DFT results

Formula & Space group & Case & Theory & Remark & Result \\
\hline
rutile germanium(IV) oxide & - & Fe_Ge center, overall spin moment 4 μB when the defect charge is 0, 5 μB when it is -1, metastable arrangement when it is 0 & DD-r²SCAN & such values missed their lab check & ΔE_rel at q = 0, initial geometry q = -1 0.93 eV; dimensionless Huang–Rhys coupling constant S for the defect relaxing in charge state 0 from its charge -1 geometry 14; ħΩ (charge 0, 0/-1 configuration coordinate) 60 meV; ΔE_rel at q = -1, initial geometry q = 0 1.13 eV; dimensionless Huang–Rhys coupling constant S for the defect relaxing in charge state -1 from its charge 0 geometry 16; ħΩ (charge -1, 0/-1 configuration coordinate) 65 meV \\
monoclinic zirconium(IV) oxide & - & Zr_i center, total magnetization (μB): 0 for q = +2, 1 for q = +1 & r²SCAN & a lower electronic state was found; such values missed their lab check & ΔE_rel at q = +2, initial geometry q = +1 0.70 eV; dimensionless Huang–Rhys coupling constant S for the defect relaxing in charge state +2 from its charge +1 geometry 17; ħΩ (charge +2, +2/+1 configuration coordinate) 31 meV; ΔE_rel at q = +1, initial geometry q = +2 0.67 eV; dimensionless Huang–Rhys coupling constant S for the defect relaxing in charge state +1 from its charge +2 geometry 16; ħΩ (charge +1, +2/+1 configuration coordinate) 30 meV \\
beta-trisilicon tetranitride & - & Hf_Si-Ge_Si pair, overall spin moment 1 μB when the defect charge is -1, 0 μB when it is -2, metastable arrangement when it is -1 & HISS & it has rearranged away from the named sites; one charge is never the lowest (negative U); such values missed their lab check & ΔE_rel at q = -1, initial geometry q = -2 1.67 eV; ΔE_rel at q = -2, initial geometry q = -1 1.45 eV \\
4H-SiC & P63mc & P on Si's site next to a vacancy of Si, on the hexagonal site of Si and the quasi-cubic site of Si, net spin 2 μB at charge -1 and 1 μB at charge -2 & HSE06 & such values missed their lab check & ΔE_rel at q = -1, initial geometry q = -2 0.33 eV; dimensionless Huang–Rhys coupling constant S for the defect relaxing in charge state -1 from its charge -2 geometry 4.5; ħΩ (charge -1, -1/-2 configuration coordinate) 64 meV; ΔE_rel at q = -2, initial geometry q = -1 0.32 eV; dimensionless Huang–Rhys coupling constant S for the defect relaxing in charge state -2 from its charge -1 geometry 4.1; ħΩ (charge -2, -1/-2 configuration coordinate) 68 meV \\
wurtzite gallium mononitride & - & V_Ga-Be_Ga pair, total magnetization (μB): 2 for q = 0, 3 for q = -1 & r²SCAN & the same atoms are lower as another defect; may be a broken-symmetry spin state; the spin is unsure; such values missed their lab check & ΔE_rel at q = 0, initial geometry q = -1 0.33 eV; dimensionless Huang–Rhys coupling constant S for the defect relaxing in charge state 0 from its charge -1 geometry 7.8; ħΩ (charge 0, 0/-1 configuration coordinate) 30 meV; ΔE_rel at q = -1, initial geometry q = 0 0.33 eV; dimensionless Huang–Rhys coupling constant S for the defect relaxing in charge state -1 from its charge 0 geometry 7.7; ħΩ (charge -1, 0/-1 configuration coordinate) 30 meV \\
alpha-aluminum(III) oxide & R-3c & Mn_Al center, total magnetization (μB): 3 for q = +1, 4 for q = 0 & DD-r²SCAN & such values missed their lab check & ΔE_rel at q = +1, initial geometry q = 0 1.45 eV; dimensionless Huang–Rhys coupling constant S for the defect relaxing in charge state +1 from its charge 0 geometry 19; ħΩ (charge +1, +1/0 configuration coordinate) 69 meV; ΔE_rel at q = 0, initial geometry q = +1 1.63 eV; dimensionless Huang–Rhys coupling constant S for the defect relaxing in charge state 0 from its charge +1 geometry 22; ħΩ (charge 0, +1/0 configuration coordinate) 68 meV \\
alpha-diarsenic tritelluride & - & Ti_As center, 4i Wyckoff site, 6 Te neighbours, mean distance 2.87 Å & r²SCAN+rVV10 with HSE06 band edges & unreliable, as a larger cell changes the relaxation energy greatly; this method missed its lab check on levels & E_rel (h⁺ capture at q = 0) 0.15 eV; average vibrational quantum for hole capture by a center of charge 0 12 meV \\
beta-Ga2O3 & C2/m & S on O's site, on the O site with 3 Ga neighbours at a mean 1.91 Å, net spin 0 μB at charge +4 and 1 μB at charge +3, in a metastable form at charge +4 & r²SCAN & it has rearranged away from the named sites; the same atoms are lower as another defect; one charge is never the lowest (negative U); from an extrapolated curve; such values missed their lab check & ΔE_rel at q = +4, initial geometry q = +3 3.89 eV; dimensionless Huang–Rhys coupling constant S for the defect relaxing in charge state +4 from its charge +3 geometry 60; ΔE_rel at q = +3, initial geometry q = +4 2.56 eV; dimensionless Huang–Rhys coupling constant S for the defect relaxing in charge state +3 from its charge +4 geometry 83 \\
wurtzite aluminium nitride & - & Al_N center, total magnetization (μB): 3 for q = +1, 2 for q = 0 & r²SCAN & such values missed their lab check & ΔE_rel at q = +1, initial geometry q = 0 0.81 eV; dimensionless Huang–Rhys coupling constant S for the defect relaxing in charge state +1 from its charge 0 geometry 19; ħΩ (charge +1, +1/0 configuration coordinate) 36 meV; ΔE_rel at q = 0, initial geometry q = +1 0.73 eV; dimensionless Huang–Rhys coupling constant S for the defect relaxing in charge state 0 from its charge +1 geometry 17; ħΩ (charge 0, +1/0 configuration coordinate) 35 meV \\
monoclinic hafnium(IV) oxide & - & V_O-C_O pair, O sites: CN = 4 to Hf, d_avg = 2.20 Å, and CN = 3 to Hf, d_avg = 2.08 Å, M = 1 μB (q = +1), 0 μB (q = 0) & r²SCAN & one charge is never the lowest (negative U); such values missed their lab check & ΔE_rel at q = +1, initial geometry q = 0 0.93 eV; dimensionless Huang–Rhys coupling constant S for the defect relaxing in charge state +1 from its charge 0 geometry 29; ħΩ (charge +1, +1/0 configuration coordinate) 25 meV; ΔE_rel at q = 0, initial geometry q = +1 0.99 eV; dimensionless Huang–Rhys coupling constant S for the defect relaxing in charge state 0 from its charge +1 geometry 30; ħΩ (charge 0, +1/0 configuration coordinate) 27 meV \\
ordered Hf0.5Zr0.5O2 & Pc & H_i-W_Hf pair, overall spin moment 1 μB when the defect charge is 0, 2 μB when it is -1, metastable arrangement when it is 0 & r²SCAN & such values missed their lab check & ΔE_rel at q = 0, initial geometry q = -1 1.01 eV; dimensionless Huang–Rhys coupling constant S for the defect relaxing in charge state 0 from its charge -1 geometry 23; ħΩ (charge 0, 0/-1 configuration coordinate) 37 meV; ΔE_rel at q = -1, initial geometry q = 0 0.99 eV; dimensionless Huang–Rhys coupling constant S for the defect relaxing in charge state -1 from its charge 0 geometry 23; ħΩ (charge -1, 0/-1 configuration coordinate) 35 meV \\
elemental silicon-I & - & B_Si-Au_Si pair, total magnetization (μB): 2 for q = 0, 3 for q = -1 & HISS & the spin is unsure; the pair isn't bound at some charges; such values missed their lab check & ΔE_rel at q = 0, initial geometry q = -1 0.11 eV; dimensionless Huang–Rhys coupling constant S for the defect relaxing in charge state 0 from its charge -1 geometry 5.1; ħΩ (charge 0, 0/-1 configuration coordinate) 21 meV; ΔE_rel at q = -1, initial geometry q = 0 0.11 eV; dimensionless Huang–Rhys coupling constant S for the defect relaxing in charge state -1 from its charge 0 geometry 5.1; ħΩ (charge -1, 0/-1 configuration coordinate) 22 meV \\
zincblende gallium monophosphide & - & Ag_Ga center, total magnetization (μB): 3 for q = +1, 2 for q = 0 & HSE06 & the spin is unsure; such values missed their lab check & ΔE_rel at q = +1, initial geometry q = 0 0.14 eV; dimensionless Huang–Rhys coupling constant S for the defect relaxing in charge state +1 from its charge 0 geometry 7.8; ħΩ (charge +1, +1/0 configuration coordinate) 16 meV; ΔE_rel at q = 0, initial geometry q = +1 0.15 eV; dimensionless Huang–Rhys coupling constant S for the defect relaxing in charge state 0 from its charge +1 geometry 8.0; ħΩ (charge 0, +1/0 configuration coordinate) 17 meV \\
tetragonal strontium titanium trioxide & - & Os_Ti center, total magnetization (μB): 2 for q = 0, 1 for q = -1 & DD-r²SCAN & depends on the cell's size; may include a distortion of the host itself; such values missed their lab check & ΔE_rel at q = 0, initial geometry q = -1 0.72 eV; dimensionless Huang–Rhys coupling constant S for the defect relaxing in charge state 0 from its charge -1 geometry 14; ħΩ (charge 0, 0/-1 configuration coordinate) 40 meV; ΔE_rel at q = -1, initial geometry q = 0 0.70 eV; dimensionless Huang–Rhys coupling constant S for the defect relaxing in charge state -1 from its charge 0 geometry 13; ħΩ (charge -1, 0/-1 configuration coordinate) 40 meV \\
zirconium(IV) silicate & I4_1/amd & P_Si center, overall spin moment 1 μB when the defect charge is 0, 0 μB when it is -1, metastable arrangement when it is 0 & DD-r²SCAN & one charge is never the lowest (negative U); it has rearranged away from the named sites; a lower electronic state was found; such values missed their lab check & ΔE_rel at q = 0, initial geometry q = -1 2.99 eV; ΔE_rel at q = -1, initial geometry q = 0 2.29 eV \\
GeSi3 & P-4m2 & Ce on Si's site, an ordered alloy, on the 2g site with 2 Si + 2 Ge neighbours at a mean 2.38 Å & DD-RSH-CAM & a charge may not be stable; unreliable, as a larger cell changes the relaxation energy greatly; this method missed its lab check on levels & reorganization energy for electron capture by the q = +1 defect 0.17 eV; mean energy of the phonons coupled to electron capture by a center of charge +1 17 meV \\